At the GGA-PBEsol level, orthorhombic perovskite SrMoO3 (Imma) (+6.75% [100]/[001] shear strain) shows a density of states within about 0.2 eV of the Fermi energy of 0.406 states/eV per atom, a ΔE vs. the undeformed cell of 19.20 meV per atom and a σ_shear of 7.189 GPa.

According to SCAN, Pb2B2SiO7 (P-421m) has a m_e* of 1.04 m_0.

At the SCAN+rVV10 level, B2 FeCo (Pm-3m) shows a magnetic moment per atom of 2.38 μB/atom. Measurements on it find a saturation moment per atom of 2.5 μB (ordered CsCl type, 298 K, atomically ordered, approximate value).

According to r²SCAN, Ge4Sn4S2Te5Se (P2/m) (+1.5% biaxial strain in the (001) plane) (remark: doubtful) has a shortest bond length from S to its first coordination sphere of 2.788 Å.

At the SCAN level, Pb3MgS4 (P4/mmm) ((001) plane strained biaxially by +3%, remaining dimensions unchanged) shows a reciprocal of the direction-averaged inverse hole effective mass of 0.166 m_0, a ΔE vs. the undeformed cell of 18.29 meV per atom and a mean in-plane stress (negative in compression) of 3.717 GPa.

At the PBEsol+DMFT level, KPdF6 (R-3m) shows a max. long-lived d moment (PM state) of 0.743 Bohr magnetons and a max. d-shell μ_inst of 1.391 Bohr magnetons.

According to GGA-PBEsol, AgLi2IrH6 (P-3m1) (+0.5% biaxial strain in the (0001) plane) has a ΔE vs. the undeformed cell of 0.075 meV per atom and a mean in-plane stress (negative in compression) of 0.376 GPa.

According to PET-OMat-S (machine-learned potential), SnNi2AuIn2 (Cmmm) has a Hill-averaged shear modulus G_H of 31.77 GPa, a Young's modulus E in the Hill approximation of 85.54 GPa, a VRH Poisson's ratio of 0.346, a longitudinal acoustic velocity (polycrystalline average) of 3.769 km s⁻¹, a polycrystalline transverse sound velocity of 1.828 km s⁻¹ and a θ_D from the mean sound velocity of 228.1 K.

At the BEEF-vdW level, SnSe2 (Pbca) (remark: doubtful) shows a B_0 of 34 GPa.

According to HSE, CaTi2In4 (I4/mmm) has an enthalpy of formation of -0.28 eV/atom.

At the r²SCAN level, Pb2BiTaO6 (P4/mmm) (under 8 GPa pressure) shows a length of lattice vector a of 4.158 Å, a c of 8.350 Å, a density of 10.35 g/cm^3, an avg. NN distance r_NN of 2.200 Å, a shortest bond length from Bi to its first coordination sphere of 2.079 Å and a maximum first-shell Bi–neighbour separation r_max of 2.258 Å.

At the LDA level, Ti6Mo7 (R-3m) shows a density of states within about 0.4 eV of the Fermi energy of 1.030 states/eV per atom.

At the MACE-MPA-0 (machine-learned potential) level, gamma TiAl (+1% uniaxial deformation along [001]) shows a volume of 16.2 Å³ per atom.

At the HSE level, TaW6Ti (P4/mmm) shows a calculated E_gap of 0.00 eV.

At the r²SCAN level, SrBaO4 (C2/m) shows an average Ba-site bond length (8 nearest neighbors) of 2.745 Å.

According to rev-vdW-DF2, MoTiSe4 (C2/m) has an enthalpy of formation of -0.78 eV/atom.

According to WC, MoWSe6 (P4mm) (remark: doubtful) has a density of states within about 0.2 eV of the Fermi energy of 0.314 states/eV per atom.

According to GGA-PBEsol, YLu2Hg3 (P4/mmm) has an enthalpy of formation of -0.56 eV/atom.

At the GGA-PBEsol level, SrRhO6Cl (P312) (remark: doubtful: two programs disagree under PBEsol) shows an enthalpy of formation of -0.76 eV/atom.

At the GFN1-xTB (tight binding) level, Mo4S6TeSe (Pm) (remark: doubtful: it relaxed to a cell whose proportions differ from the given one's by over 8%) shows a B_0 of 57 GPa.

At the HSE level, Mg2HfGa (P4/mmm) shows a calculated E_gap of 0.00 eV.

At the HSE level, La2Sb4O8BrCl (I4/mmm) shows a calculated E_gap of 1.30 eV.

At the DD-RSH-CAM level, Ga2BN3 (Imm2) shows a calculated E_gap of 4.59 eV.

According to HSE, Mg4ZnSSe4 (P1) (-1% uniaxial deformation along [001]) has a maximum first-shell S–neighbour separation r_max of 2.463 Å and an avg. transverse strain ε_T of 0.331 %.